Simulation summary

1. Li2FeNiO4 in I-4m2, (110) biaxial strain, ε = +1.6%: PBEsol DOS near EF (about ±0.2 eV) 0.582 states/eV per atom, spin polarisation near the Fermi level -44.40 %, largest atomic spin magnetic moment 2.879 Bohr magnetons, total energy per atom referenced to zero strain 2.536 meV per atom, average in-plane stress (σxx + σyy)/2 (tensile > 0) 3.774 GPa
2. PbSi6C4Ge3 in R3m: MACE-MPA-0 (machine-learned potential) (remark: doubtful: it relaxed to a cell whose proportions differ from the given one's by over 8%) Hill shear modulus 29.06 GPa, VRH Young's modulus 77.61 GPa, elastic stiffness c11 177.8 GPa, elastic stiffness c12 62.48 GPa, elastic stiffness c13 55.20 GPa, elastic stiffness c33 75.82 GPa
3. zinc-blende cadmium monosulfide: PBE+D3 energy relative to wurtzite 0.47 meV per atom
4. MoS2, sheet, -1.2% biaxial strain in its plane: non-SCC DFTB+LJ (tight binding) direction-averaged hole mass mh (harmonic mean) 0.786 m₀, total energy per atom referenced to zero strain 5.672 meV per atom, average in-plane stress σ2D (+ tensile, − compressive) -2.428 N/m